formula; space group; system; functional; remark; result
bare amorphous HfO2 surface; -; "reaction MoCl5 → MoCl4* + Cl* at a full inhibitor layer of butanethiol (bound by BuSH → C4H9S* + H*; 0.8 per nm²), surface cell area 1.19 nm², p = 10 Pa"; transition-state theory on rev-vdW-DF2//r2SCAN+rVV10; "not checked against measurements; from a constrained structure, not a true saddle; its electronic state is in doubt; one patch of a glass that a learned potential made; with estimated vibrations"; "Arrhenius activation energy of the reaction from the adsorbed state (400 °C) 0.78 eV; log10 of the rate constant of the reaction from the adsorbed state in s⁻¹ (400 °C) 7.4; log10 of the reverse rate constant in s⁻¹ (400 °C) 5.5; log10 of the forward rate per site in s⁻¹, ignoring the reverse reaction (400 °C) 4.1"
the reaction SiBrI* → SiBr* + I* on Si-terminated tetragonal WSi2(112); -; -; optB88-vdW//rev-vdW-DF2; not checked against measurements; reaction energy (each species adsorbed separately) -0.29 eV
interstitial vanadium inside the layer in free-standing monolayer 2H-MoSe2; -; -; HSE06; "a hybrid suits the metal reservoir poorly; not checked against measurements"; formation energy when neutral (from bcc V) 2.30 eV
electron-impact fragmentation of SiCl2(OH) gas into the positive ion SiCl2⁺ and the negative ion OH⁻; -; -; CCSD(T)//ωB97X-D3(BJ); not checked against measurements; thermochemical threshold energy at 0 K 11.39 eV
cubic C; #227; Cu substitutional (Cu_{C}), charge +1, spin 1, about C3v symmetry, nucleus: C with 3 C at 1.50 Å and 1 Cu at 1.82 Å, 1.82 Å from the atom with the most spin; r2SCAN on HSE06 geometries; in a test radical the isotropic part was over 25% off the all-electron value; "isotropic ¹³C hyperfine coupling a -2.03 MHz; axial ¹³C hyperfine coupling b (A∥ = a + 2b) -1.27 MHz"
solid-state Mn2(CO)10; -; molecular crystal in the C2/c structure, primitive cell of 2 formula units; rev-vdW-DF2; -; "density 1.941 g/cm³; lattice constant along the unique axis 6.834 Å; lowest optical phonon wavenumber at Γ 19 cm-1"
InGaZnO4 in a low-density amorphous state at 5.24 g/cm³; -; "Ga atom (bonded to 4 O; 2.88 Å from the defect) at interstitial H (charge -1; as a hydroxyl; nearest metals Zn at 2.4 Å, Ga at 2.6 Å, In at 2.6 Å, In at 2.7 Å and Ga at 2.9 Å)"; HSE06 on r2SCAN geometries; "such values missed their lab check; a learned potential made the glass; metals trap two of the electrons, and in HSE06 such forms are almost never as stable as charge +1; the sign means little, as η is near 1"; quadrupole coupling C_Q of ⁷¹Ga 12.9 MHz
clean TiN(100); -; "reaction Mo(C6H6)2 → C12H11Mo* + H* (by C-H scission, on the surface's metal atoms) at a full inhibitor layer of bis(dimethylamino)dimethylsilane (bound by SiMe2(NMe2)2 → SiC4H12N* + C2H6N*; 1.1 per nm²), surface cell area 1.78 nm², p = 10 Pa"; transition-state theory on rev-vdW-DF2//r2SCAN+rVV10; "not checked against measurements; a structure isn't fully relaxed; assumes that the H is carried off; from a constrained structure, not a true saddle; its electronic state is in doubt; with estimated vibrations"; "log10 of the net rate per site in s⁻¹, ignoring competing reactions (150 °C) -16.6; log10 of the net rate per site in s⁻¹, ignoring competing reactions (250 °C) -13.4; log10 of the net rate per site in s⁻¹, ignoring competing reactions (350 °C) -11.2"
free-standing Hf0.5Zr0.5O2 slab (parent phase: polar orthorhombic Pca21, orientation: (100), cation layers: 2); -; spontaneous polarization along c, Hf/Zr/Hf/Zr plane sequence, top and bottom surfaces each with 2 H2O added per 26 Å²; r2SCAN+rVV10; not checked against measurements; spacing between cation layers 1 and 2 (counted from the polarization's positive face) 2.674 Å
a-InGaZnO (In:Ga:Zn = 10:1:1); -; "O atom (bonded to 3 In; 3.29 Å from the defect) at an O vacancy (charge +2; the missing O was bonded to 4 In; nearest metals In at 2.1 Å, In at 2.3 Å, In at 2.7 Å, In at 2.9 Å and In at 3.2 Å)"; r2SCAN; "such values missed their lab check; a learned potential made the glass"; "quadrupole coupling C_Q of ¹⁷O 4.26 MHz; field-gradient asymmetry η 0.74"
amorphous In-Zn mixed oxide with a molar In-to-Zn ratio of 5:1; -; "O atom (bonded to 4 In; 3.02 Å from the defect) at an O vacancy (charge +2; the missing O was bonded to 4 In and 1 Zn; nearest metals Zn at 2.2 Å, In at 2.5 Å, In at 2.6 Å, In at 2.7 Å and In at 2.8 Å)"; HSE06 on r2SCAN geometries; "such values missed their lab check; a learned potential made the glass"; quadrupole coupling C_Q of ¹⁷O -2.12 MHz
single Sn atom on freestanding 1T-SnS2 monolayer with two S vacancies at nearest sites on opposite faces; -; -; HSE06+rVV10 on r2SCAN+rVV10 geometries; the same calculation in r2SCAN+rVV10 missed its lab check; "binding energy (at its deepest site, against the free atom, positive if bound) 3.67 eV; energy relative to the free atom (at the transition state for passing through) -1.58 eV; energy relative to an adatom on the pristine sheet (at its deepest site) -1.39 eV; energy relative to an adatom on the pristine sheet (at the transition state for passing through) 0.70 eV"